Simulation summary

With DFT-r2SCAN, we obtain for tetragonal K₄NbO₄ (space group P4̄2₁c) (wavelength: 633, thickness: 10) a least plasma energy over polarisations of 1.81 eV, a ratio of the second-greatest to the greatest of the three principal plasma energies of 0.78, a width of the clear window above the lowest plasmon of 4.40 eV, a reflectance at 633 nm of 7 %, a plasmonic quality −ε1/ε2 at 633 nm of 0.00 and a lightness L* of 20.
Calculations on the cubic Sr₂₁La₆O₂₆(210) surface (space group Fm3̄m) with DFT-r2SCAN yield a work function of 2.67 eV.
With HSE06, on the structure from r2SCAN, of the electrons alone, at long wavelengths, we obtain for orthorhombic KNa₅(O₂)₃ (space group Amm2) a birefringence in HSE06 of 0.159 and a refractive index in HSE06 of 1.521.
With PBE0, we obtain for SrCl2F4 (space group Fddd) a net moment of 0.00 μB per atom.
With DFT-HSE06, we obtain for rhombohedral RbTe₂O₆ (space group R3̄m) a calculated band gap of 1.70 eV.
Calculations on tetragonal CuBe₂BS₄ (space group I4̄) with DD-RSH-CAM with spin-orbit coupling yield a calculated excess of the least direct gap over the band gap by DD-RSH-CAM of 0.00 eV.
Calculations on triclinic Bi₈Zr₃Ti₅O₂₈ (space group P1) with r2SCANh yield a calculated least direct gap of 3.90 eV, a calculated band gap with spin-orbit coupling of 3.50 eV, a density of 7.28 g/cm³ and an energy above competing phases of 26 meV/atom.
With DFT-r2SCAN, we obtain for monoclinic Ba₂Hf₃O₈ (space group C2/m) a lattice thermal conductivity along a at 300 K by the Boltzmann equation in r2SCAN of 4.06 W/(m K), a lattice thermal conductivity along b at 300 K by the Boltzmann equation in r2SCAN of 5.59 W/(m K), a lattice thermal conductivity along c at 300 K by the Boltzmann equation in r2SCAN of 6.88 W/(m K), a free path beyond which half of the heat is carried at 300 K by the Boltzmann equation in r2SCAN of 56.1 nm, a mean lattice thermal conductivity with one isotope of each element at 300 K by the Boltzmann equation in r2SCAN of 5.53 W/(m K) and a share of the heat-carrying phonons' scattering that is by four-phonon collisions at 300 K by the Boltzmann equation in r2SCAN of 3.9 %.
With DFT-r2SCAN, we obtain for the tetragonal Na₄Au₂O(201) surface (space group P4/nmm) a work function of 2.63 eV.
Calculations on trigonal Sc₄CON₂ (space group P3̄m1) with DFT-PBEsol (remark: the magnetic order is undecided) yield a largest atomic moment of 0.08 μB, a magnetisation of 0.01 T, a size of the spin polarisation at Fermi level of 1 % and a lead of parallel spins over the best other order of 1 meV per magnetic atom.
With DFT-r2SCAN, we obtain for orthorhombic PbGeO₃ (space group Cmc2₁) a shear modulus of 21 GPa and a Young's modulus of 52 GPa.
Calculations on orthorhombic MgNb₂O₄ (space group Pnnm) with r2SCAN+rVV10 yield an energy of formation of -2.80 eV per atom.
Calculations on rhombohedral ordered In₀.₅Ga₁.₅O₃ (space group R3̄) with DFT-r2SCAN yield a volume of 10.4 Å³ per atom.
With r2SCAN+rVV10, we obtain for the (110) surface of CoAsTe (space group P213) (no spin) a surface energy of 1.41 J/m².
Calculations on tetragonal ordered BeTe₀.₈Se₀.₂ (space group I4̄) with r2SCAN+rVV10 yield a shear modulus of 45 GPa and a Young's modulus of 110 GPa.
With DFT-r2SCAN, we obtain for 2H-LiNbSe₂ (temperature: 300) a lattice thermal conductivity along c at 300 K by the Boltzmann equation in r2SCAN of 2.44 W/(m K).